First-principles data

titanium gold zinc carbide Ti₄AuZnC₂ in P-6m2
functional: AM05
remark: doubtful: the average over energy may be far from the value at the Fermi level itself, and can even change the other way
average DOS within approximately ±0.2 eV of the Fermi level: 0.720 states/eV per atom

barium palladium arsenide BaPdAs₂ in Cmcm
functional: MVS
average DOS within approximately ±0.2 eV of the Fermi level: 0.342 states/eV per atom

intermetallic Ag₂Pd₃Zn in P4/mmm
functional: N12
average DOS within approximately ±0.2 eV of the Fermi level: 0.290 states/eV per atom

intermetallic BaCaCuAl in R3m, fixed BaCaCuGa cell
functional: DFT (PBEsol)
average DOS within approximately ±0.2 eV of the Fermi level: 0.834 states/eV per atom
average Fermi velocity: 3.163 10⁵ m/s
Drude plasma energy ħω_p averaged over directions: 2.981 eV
bare in-plane plasma frequency ωp,ab: 3.119 eV
Drude plasma energy ħω_p along the c axis: 2.683 eV
direction-averaged ρλ: 22.70 10⁻¹⁶ Ω m²

intermetallic Pd₂PtAl in P4/mmm
functional: MS-B86bl
average DOS within approximately ±0.2 eV of the Fermi level: 0.447 states/eV per atom
average Fermi velocity: 7.065 10⁵ m/s

RuPt4 in I4/m
functional: DFT (PBEsol)
average DOS within approximately ±0.2 eV of the Fermi level: 1.338 states/eV per atom
Voigt–Reuss–Hill shear modulus: 122.6 GPa
VRH Young's modulus: 323.8 GPa
C11: 445.7 GPa
C12: 219.1 GPa
C13: 238.1 GPa

FeSi in Pm-3m, +1% biaxial strain in the (110) plane
functional: hybrid DFT (HSE06)
remark: doubtful: the average over energy may be far from the value at the Fermi level itself, and can even change the other way
average DOS within approximately ±0.2 eV of the Fermi level: 0.047 states/eV per atom

intermetallic BaZrCu in P4/nmm, fixed BaZrPt cell
functional: optB88-vdW
average DOS within approximately ±0.2 eV of the Fermi level: 1.283 states/eV per atom

InAlPSb in R3m
functional: DFT (r2SCAN)
average DOS within approximately ±0.2 eV of the Fermi level: 0.023 states/eV per atom

intermetallic CaSc₂Rh₃ in P4/mmm, fixed CaSc₂Pt₃ cell
functional: hybrid DFT (HSE06)
average DOS within approximately ±0.2 eV of the Fermi level: 0.326 states/eV per atom

Sc2Rh4ZnGa in P4/mmm
functional: WC
average DOS within approximately ±0.2 eV of the Fermi level: 0.328 states/eV per atom

intermetallic Pd₂Cu₂InSn in I4mm
functional: r2SCAN+rVV10
average DOS within approximately ±0.2 eV of the Fermi level: 0.380 states/eV per atom